Simulation summary

1. monoclinic C28H32CdO9 (No. 5): r²SCAN+D3(BJ) shortest distance from Cd to its first shell of neighbours 2.248 Å, longest distance from Cd to its first shell of neighbours 2.795 Å
2. monoclinic cadmium aluminate (CdAl2O4) (No. 11), (001) biaxial strain, ε∥ = +2%, ε⊥ = 0: DFT (r2SCAN) (remark: doubtful: a control may not isolate what it is meant to, or may not be quite as described) shortest distance from Cd to its first shell of neighbours 2.323 Å, longest distance from Cd to its first shell of neighbours 2.521 Å